Calculations on triclinic Y3CuSe6 (yttrium copper selenide) (P-1) with BLYP (remark: doubtful: it includes the strain energy of another functional's geometry) yield a formation energy of -1.39 eV/atom.

Calculations on tetragonal InBAl2Sb4 (I-4) with BLYP (remark: doubtful: it includes the strain energy of another functional's geometry) yield a formation energy of -0.03 eV/atom.

Calculations on rhombohedral Cd5MgSSe5 (R3) with PBEsol yield a formation energy of -0.69 eV/atom.

With SG4, we obtain for monoclinic BaP (barium phosphide) (C2/m) a formation energy of -1.00 eV/atom.